bond cleavage in cyclo[C(CO)CCHCHCH]* yielding cyclo[CCCHCHCH]* and CO* on the Pt(111) slab by rev-vdW-DF2 -> breaking C–C bond length in the transition state 2.22 Å, modulus of the imaginary harmonic frequency of the transition structure on a rigid slab 430 cm-1, q_Bader(ads) at the TS -0.18 e, zero-point energy contribution to the forward activation barrier -0.07 eV
Nb/Co(0001) (single adatom), unreacted with the surface by RPBE (remark: the same calculation in r2SCAN+rVV10 missed its lab check) -> adsorption energy relative to the isolated gas-phase atom (positive = exothermic) 5.24 eV
cubic Y₂O₃ (Ia3̄), hydrogen interstitial (Hᵢ), total magnetic moment 1 μB for q = 0 and 0 μB for q = -1, metastable configuration at q = 0 by DD-r2SCAN + one-dimensional multiphonon theory with HSE06 coupling (remark: one charge is never the lowest (negative U); the host also self-traps holes; from an extrapolated curve; such values missed their lab check badly, and real capture can be far faster) -> hole capture cross section by direct multiphonon emission at 300 K for the defect in charge state -1 7.9e-17 cm²
amorphous GaZnO_x (Ga/Zn = 2/1), O atom (bonded to 2 Ga and 1 Zn; 3.64 Å from the defect) at an O vacancy (charge +2; the missing O was bonded to 2 Ga and 1 Zn; nearest metals Zn at 1.9 Å, Ga at 1.9 Å, Ga at 3.0 Å, Zn at 3.3 Å and Ga at 3.5 Å) by r2SCAN (remark: not checked against measurements; a learned potential made the glass; without the cell's charged background, about 0.2 eV higher per unit of positive charge; with the core hole its sign may differ) -> initial-state ΔBE(O 1s) vs. the O mean in the defect-free film -0.61 eV, initial-state O 1s core-level binding energy shift relative to the same atom in the defect-free structure -0.16 eV
missing O atom with F added, near the boundary of amorphous HfO₂ on amorphous Al₂O₃, 1.9 Å deep in a-HfO₂, measured from interface 1 by HISS (remark: one site in one model; a metastable level in HSE06; the same calculation in HSE06 missed its lab check) -> ε(0/-1) − E_VBM, a-HfO₂ 5.13 eV
Lu-doped wurtzite GaN with Lu on 33.3% of cation sites, (0001) film, in-plane biaxial strain -3%, a single quasi-random Ga₃₂Lu₁₆N₄₈ configuration, best (lowest) unconstrained path found for reversing P in 48 f.u. by HSE06 on r2SCAN+rVV10 geometries -> calculated energy gap (at the transition state) 3.16 eV
RuCl₄ + SiH₂Cl₂ → Ru(SiHCl₂)Cl₃ + HCl (silylation, gas phase) by PBE0-D3(BJ)//ωB97X-D3(BJ) (remark: not checked against measurements; a ground state's spin is unsure; part of the path wasn't followed, so the barrier may be higher) -> 298 K activation enthalpy for the singlet channel measured from the separated-reactant asymptote 69.3 kJ mol⁻¹
bare β-Ga2O3(010), N atom (bonded to 2 C and Si, and to Ga of the surface; one of 2 alike) of intact adsorbed SiMe2(NMe2)2, coverage 0.73 per nm² by r2SCAN+rVV10 (remark: the surface is metastable, as it has a lower form; at best metastable, as a reacted form is lower) -> minimum N–C bond length 1.49 Å, length of the longest nitrogen–carbon bond 1.50 Å, N–Si bond length 1.83 Å, r(N_ads–Ga_surf) 2.09 Å, height relative to the topmost heavy atom of the surface before adsorption 1.9 Å